DFT results

When threefold-coordinated F next to Si in HfO2 at Δμ(O) = −3 eV is calculated with VASP (HSE06 single points, Freysoldt) (remark: Fermi level 2 eV below the conduction edge), the formation energy is 1.97 eV.